Simulation summary

SnPt2Sc2Sb (space group P-4m2) / DFT (r2SCAN) / net spin moment: 0.0 μB/atom
MgCuSr3P2F3 (space group P-3m1) / DFT (r2SCAN) / atomic volume: 19 Å³ per atom
epsilon-Al8Fe5 / r²SCAN, from the Fermi surface / average unscreened plasma frequency: 1.05 eV
Ta3Zn4Sr8SbO20F4(011) surface (space group P1) / r²SCAN+rVV10 / surface energy γ: 1.2 J m-2